{"compound": "ZnFeO2", "space_group": "P4/mmm, #123", "method": "PBE", "electronic density of states near the Fermi level (within about 0.2 eV) [states/eV per atom]": 0.457, "average electron speed at the Fermi level [10⁵ m/s]": 3.959, "spin polarization near EF [%]": -55.27, "highest spin magnetic moment among all atomic sites [μB]": 2.689}
{"compound": "ScTaB2", "space_group": "Pmn21, #31", "system": "+1.5% biaxial strain parallel to (010)", "method": "PBEsol", "atomic volume [Å³/atom]": 12}
{"compound": "Sb2S3", "system": "2D form, both in-plane lattice constants changed by +1.6%", "method": "revPBE+D3(BJ)", "electron effective mass m* [m_0]": 0.24}
{"compound": "MgZn2O3", "space_group": "P-3m1, #164", "method": "rigid-ion Morse (force field)", "atomic volume [Å³/atom]": 9}
{"compound": "Ca2ZrTiO6", "space_group": "Amm2", "method": "PBE", "enthalpy of formation [eV atom⁻¹]": -3.1}
{"compound": "CuSn2ZnO4", "space_group": "P4mm", "system": "at 4 GPa", "method": "rVV10", "electronic density of states near the Fermi level (within about 0.2 eV) [states/eV per atom]": 0.230}
{"compound": "Co2PdSi6", "space_group": "P-3m1", "system": "on the lattice of Co2NiSi6", "method": "PBE", "electronic density of states near the Fermi level (within about 0.2 eV) [states/eV per atom]": 0.232}
{"compound": "Li2TaSe2", "space_group": "P-4m2, #115", "method": "SevenNet-0 (machine-learned potential)", "lowest zone-center optical phonon frequency (negative if imaginary) [1/cm]": 60.59}